Simulation summary

We ran MACE-MPA-0 (machine-learned potential) on Hf5C4N in Immm and found that its lowest optical phonon at the zone centre (negative if imaginary) is 104.9 cm⁻¹.
When Ti2WMoCo8 in P3m1 is calculated with PBEsol, the lowest optical phonon at the zone centre (negative if imaginary) is 49.11 cm⁻¹.
We ran PET-OMat-S (machine-learned potential) on ScAl₃C₃ in P6₃/mmc, hexagonal and found that its lowest optical phonon at the zone centre (negative if imaginary) is 66.54 cm⁻¹.
We ran optB88-vdW on ordered LuTe₀.₅S₀.₅ in R3m, rhombohedral and found that its lowest optical phonon at the zone centre (negative if imaginary) is 70.17 cm⁻¹.
When LiNbRuSi in F4̄3m, cubic is calculated with PBEsol, the lowest optical phonon at the zone centre (negative if imaginary) is 237.6 cm⁻¹.
When Rh₂Au₄In₇Sn in Pm, monoclinic is calculated with PET-OMat-S (machine-learned potential), the lowest optical phonon at the zone centre (negative if imaginary) is 33.63 cm⁻¹.
We ran r²SCAN+D3(BJ) on C₂₄H₁₂Cl₄N₄O₂S₈ in P1̄, triclinic (P = 1 GPa) and found that its lowest optical phonon at the zone centre (negative if imaginary) is 43.10 cm⁻¹.
When LaY₂Ni₄Zn₂ in C2/m, monoclinic is calculated with MACE-MPA-0 (machine-learned potential), the lowest optical phonon at the zone centre (negative if imaginary) is 66.83 cm⁻¹.
When ScAl₃BN₅ in Cm, monoclinic is calculated with PET-OMat-S (machine-learned potential), the lowest optical phonon at the zone centre (negative if imaginary) is -250.4 cm⁻¹.
When Ag₂ZnSiS₄ in I4̄, tetragonal is calculated with PBEsol, the lowest optical phonon at the zone centre (negative if imaginary) is 31.60 cm⁻¹, the mean electronic relative permittivity is 6.870 and the long-wavelength refractive index (mean over directions) is 2.621.
We ran PBEsol on K₂LiCrH₆ in P3̄m1, trigonal and found that its lowest optical phonon at the zone centre (negative if imaginary) is 73.10 cm⁻¹.
When YNiIn in Pnma, orthorhombic is calculated with PET-OMat-S (machine-learned potential), the lowest optical phonon at the zone centre (negative if imaginary) is 65.52 cm⁻¹.
We ran PET-OMat-S (machine-learned potential) on a nanosheet of PuCl₃ and found that its lowest optical phonon at the zone centre (negative if imaginary) is 43.24 cm⁻¹.
When CdTaNi₂ in P4/mmm, tetragonal is calculated with PBEsol, the lowest optical phonon at the zone centre (negative if imaginary) is 90.40 cm⁻¹.
When Mg₄IrPtIn₂ in P6̄m2, hexagonal is calculated with MACE-MPA-0 (machine-learned potential), the lowest optical phonon at the zone centre (negative if imaginary) is 52.66 cm⁻¹.
When In₆Ga₂N in Fm3̄m, cubic is calculated with PBEsol, the lowest optical phonon at the zone centre (negative if imaginary) is -40.93 cm⁻¹.
When Cd3Hg2S5 in Imm2 is calculated with PET-OMAD-S (machine-learned potential), the lowest optical phonon at the zone centre (negative if imaginary) is 22.70 cm⁻¹.
When Ag₃Cu₇ in C2/m, monoclinic is calculated with EAM (force field), the lowest optical phonon at the zone centre (negative if imaginary) is 47.50 cm⁻¹.
We ran PET-OMAD-S (machine-learned potential) on Sc4BiTeSeS in P2/m and found that its lowest optical phonon at the zone centre (negative if imaginary) is 54.03 cm⁻¹.
When C₆H₈F₄Hg₂N₂ in P1̄, triclinic is calculated with PET-MAD-S 1.6+D3(BJ) (machine-learned potential), the lowest optical phonon at the zone centre (negative if imaginary) is 39.96 cm⁻¹.
When Li₂ZnGeS₄ in I4̄2m, tetragonal is calculated with SevenNet-l3i5 (machine-learned potential), the lowest optical phonon at the zone centre (negative if imaginary) is 101.7 cm⁻¹.
We ran PET-OMat-S (machine-learned potential) on Mn₁₆GaGe in C2/m, monoclinic and found that its lowest optical phonon at the zone centre (negative if imaginary) is -50.04 cm⁻¹.
When Au₂CuSn in Fm3̄m, cubic is calculated with PET-OMat-S (machine-learned potential), the lowest optical phonon at the zone centre (negative if imaginary) is 70.98 cm⁻¹.
When K₂NaFeBr₆ in Fm3̄m, cubic is calculated with PBEsol (remark: not the ground state), the lowest optical phonon at the zone centre (negative if imaginary) is -40.74 cm⁻¹.